| Crystal | Space group | Case | Theory | Remark | Result |
|---|---|---|---|---|---|
| SbSeO | I4/mmm | - | HSE06 | - | calculated energy gap 0.5 eV |
| WFe2Ni5 | I4/mmm | - | PBEsol | without LO-TO splitting | highest Γ-point phonon frequency 292 cm^-1 |
| Mg2CdZnO4 | P3m1 | -1.2% biaxial strain in the (0001) plane | optPBE-vdW | - | conduction-band effective mass 0.27 m0 |
| AgSe | I4/m | uniaxial [001] strain of -2.4% | PBEsol | - | volume per atom 24 Å3/atom |
| In2Ga2BSb5 | R3m | - | r2SCAN | - | enthalpy of formation 0.0 eV atom⁻¹ |
| Sr5N2Se2 | C2/m | - | HSE06 | - | conduction-band effective mass 0.27 m0 |
| monoclinic copper germanium sulphide | - | ε_biax = -3% in the (100) plane | r2SCAN | doubtful: two programs disagree under PBEsol | E(ε) − E(0) 18.45 meV atom⁻¹ |
| TaAsSe | Immm | - | r2SCAN | - | volume per atom 19 Å3/atom |